DFT results

Fe$_{2}$PtPd(110) surface in Pmmm, no. 47, film thickness 8.7 Å by LDA => net magnetic moment 1.63 μB/atom
MnTiI$_{6}$ in R3, no. 146, 2D sheet, 2-layer stack by GGA-PBE => net magnetic moment 0.62 μB/atom
NiO in Fm-3m by GGA-PBEsol (remark: not the ground state; doubtful) => net magnetic moment 0.57 μB/atom
alpha-elemental iron(001) surface, film thickness 11.3 Å by GGA-PBE => net magnetic moment 2.53 μB/atom
KRbNiO2 in Cmcm by r²SCAN => net magnetic moment 0.40 μB/atom
NiFe, (110)-oriented film, slab thickness ca. 9 Å, Miller indices {100} in the underlying cubic lattice, Ru substitution at the outermost Fe positions by LDA => net magnetic moment 0.94 μB/atom
MnFe in Pm-3m, (110) surface, 3.9 Å film by GGA-PBEsol (remark: doubtful) => net magnetic moment 0.68 μB/atom
CdFeCl4 in C2/m, sheet, 2 layers by rev-vdW-DF2 => net magnetic moment 0.67 μB/atom
C38-type manganese aluminum germanide by LDA => net magnetic moment 0.66 μB/atom; vs measured: saturation moment per atom 0.567 μB (Cu2Sb type, spontaneous moment)
YMn6Ge6 in P6/mmm by GGA-PBEsol => net magnetic moment 0.88 μB/atom
CoFe(010) surface in P2$_{1}$/m, no. 11, film thickness 8.0 Å by GGA-PBEsol => net magnetic moment 2.26 μB/atom
B2 iron rhodium(110) surface, film thickness 8.4 Å by GGA-PBEsol => net magnetic moment 2.09 μB/atom
Fe3Co2Ni in Cmmm, (010) surface, 17.5 Å film by RPBE => net magnetic moment 2.12 μB/atom
NiAg, (110)-oriented film, ca. 8 Å thick by WC => net magnetic moment 0.19 μB/atom
CoNi(10$\bar{1}$0) surface in R$\bar{3}$m, no. 166, film thickness 3.5 Å by AM05 => net magnetic moment 1.25 μB/atom
CoNiCu in P3m1, (11-20) surface, 6.2 Å film by GGA-PBEsol => net magnetic moment 0.80 μB/atom
VPtSi, (110) film, about 8 Å thick (on the ordered crystal's own axes) by GGA-PBEsol => net magnetic moment 0.31 μB/atom
B20 MnSi in P213 by GGA-PBEsol => net magnetic moment 0.48 μB/atom; vs measured: saturation moment per atom 0.2 μB (B20, spontaneous moment per Mn; helimagnetic in zero field)
hexagonal perovskite rubidium nickel trichloride by PBE+U => net magnetic moment 0.40 μB/atom
Ge$_{2}$RhVTe$_{6}$ in R3, no. 146 by PBE+D3(BJ) => net magnetic moment 0.22 μB/atom
GdScSi$_{2}$ in Amm2, no. 38 by r²SCAN => net magnetic moment 1.86 μB/atom
NiCr2Te4 in C2/m, (001) surface, 11.9 Å film by WC => net magnetic moment 0.88 μB/atom
TiCo in Pm$\bar{3}$m, no. 221 by GGA-PBEsol (remark: not the ground state) => net magnetic moment 0.34 μB/atom
YMnAl, (100)-oriented film, ~10 Å thick, indexed on the ordered crystal's axes by GGA-PBEsol => net magnetic moment 0.84 μB/atom